{"formula": "AlN (wurtzite), Mg content 4.17% and Hf content 4.17% of cation sites", "case": "stress-free, one quasi-random Al44Mg2Hf2N48 cell", "xc": "DFT-HSE06", "longitudinal acoustic velocity along c (open circuit) [km s⁻¹]": 10.05}
{"formula": "monoclinic HfO2", "sg": "P21/c", "case": "C on O's site next to interstitial H, on the O site with 3 Hf neighbours at a mean 2.08 Å, net spin 0 μB at charge +3 and 1 μB at charge +2, in a metastable form at charge +3", "xc": "HISS", "remark": "it has rearranged away from the named sites; one charge is never the lowest (negative U); such values missed their lab check", "structural relaxation energy of the q = +3 state from the atomic positions of the q = +2 state [eV]": 2.37}
{"formula": "buckled-dimer p(2×2) phase of the clean (100) face of germanium", "case": "reaction B2H6 → B2H5* + H*, 1.28 nm² cell", "xc": "r²SCAN+rVV10", "remark": "not checked against measurements; other bonds change too", "final-state energy with products adsorbed, relative to reactants at infinite separation [eV]": -1.29}
{"formula": "low quartz (SiO₂)", "case": "Cuᵢ defect, in the growth that favours it most, with chemical potentials relative to the elements of 0 eV for Cu", "xc": "r²SCAN with HSE06 band edges", "remark": "a lower state may be missing; an unsure finite-size correction; not checked against measurements", "defect formation energy ΔHD,q (q = +2, EF = EV) [eV]": -3.05}
{"formula": "gaseous WHCp2I", "xc": "ωB97X-D3(BJ)", "permanent dipole moment [D]": 5.59}
{"formula": "Pca2_1 Hf₀.₅Zr₀.₅O₂(111) ferroelectric capacitor with N-terminated VN(111) electrodes under short-circuit boundary conditions", "case": "6 cation planes thick, ordered alloy, rock-salt VN strained to fit the film, abrupt single-domain model, polarization counted from cubic fluorite", "xc": "HSE06 band edges on the r²SCAN+rVV10 line-up", "remark": "this method missed its lab check; the electrode is strained by up to 6.9%; an electrode reconstructed", "electron injection barrier at the electrode from which the polarization points away [eV]": 2.08, "φBn at the interface where P points from the film into the electrode [eV]": 1.93, "hole Schottky barrier height with polarization pointing away from the interface [eV]": 3.65, "hole SBH at the interface on the head side of the polarization vector [eV]": 3.80}
{"formula": "Cl substituting for Mo at the metastable form of the coincidence interface of tetragonal MoSi2(110) with O-terminated α-quartz SiO2(0001)", "case": "one solute atom per 1.59 nm², matched at 9:7 surface cells, rotated by 19°, SiO2 strained by 4.4% and 4%", "xc": "DFT-r2SCAN", "remark": "this method missed its lab check; an idealized interface, with no sites tried inside the SiO2; the partner has distorted; the clean interface may be only metastable; a lower, rearranged form isn't counted; the host has moments that may be an artifact; the conductor would break within itself first; the fracture surfaces are metastable; the bare oxygen-rich face may have a lower form", "effect of solute on work of separation, per solute atom, Rice-Wang (positive = cohesion-enhancing, negative = embrittling), MoSi₂-side fracture surface carrying the solute [eV]": -1.32, "solute effect on work of separation, ΔW_sep per unit area, solute on the MoSi₂ cleavage surface [J/m2]": -0.13}
{"formula": "H-covered silicon (001) surface with 2×1 periodicity, apart from the reaction site, containing one C atom in the nearest like top-layer site not bonded to the reaction site", "case": "reaction Cl* + H* → HCl(g) (recombinative desorption) at the two atoms of one dimer (Si-Cl and Si-H), 2.36 nm² cell", "xc": "HSE06-D3(BJ)//r²SCAN+rVV10 with a CCSD(T) cluster correction", "remark": "r2SCAN+rVV10 missed its lab check on barriers; the saddle may be that of another motion", "activation barrier [eV]": 2.78, "backward barrier from the adsorbed products [eV]": 0.02, "effective energy barrier including the desorption step (largest climb from any state to any later state) [eV]": 2.93}
{"formula": "gas-phase dissociation Bi(OtBu)3⁻ → Bi(OtBu)2 + OtBu⁻", "xc": "ωB97M-V//ωB97X-D3(BJ)", "remark": "not checked against measurements", "energy change on dissociation at 0 K [eV]": 1.91}
{"formula": "e + TaF₅(CO) → F + TaF₄(CO)+ + 2e (dissociative ionization, gas phase)", "xc": "PBE0-D3(BJ)//ωB97X-D3(BJ)", "remark": "not checked against measurements", "0 K thermochemical limit for the reaction [eV]": 13.07}
{"formula": "In-Zn-O in the amorphous phase (In:Zn at. ratio 1:3)", "case": "Zn atom (bonded to 4 O; 3.10 Å from the defect) at an O vacancy holding one H (charge -1; as H on metal; the missing O was bonded to 2 In and 2 Zn; nearest metals Zn at 1.8 Å, In at 2.0 Å, In at 2.3 Å, Zn at 2.4 Å and Zn at 3.3 Å)", "xc": "DFT-r2SCAN", "remark": "such values missed their lab check; a learned potential made the glass; it may ionize in a larger cell; metals trap two of the electrons, and in HSE06 such forms are almost never as stable as charge +1", "⁶⁷Zn NQCC (C_Q) [MHz]": 17.3, "EFG tensor asymmetry": 0.73}
{"formula": "amorphous In-Ga oxide (In:Ga = 3:1)", "case": "In atom (bonded to 5 O; to 6 O without the defect; 3.44 Å from the defect) at interstitial H (charge -1; as H on metal; nearest metals In at 1.9 Å, In at 2.0 Å, Ga at 3.0 Å, In at 3.1 Å and In at 3.4 Å)", "xc": "LAK on r²SCAN geometries", "remark": "such values missed their lab check, which had only other elements; a learned potential made the glass; usually not the lowest form at this charge; includes a lasting rearrangement of the glass", "nuclear quadrupole interaction constant C_Q(¹¹⁵In) [MHz]": -293}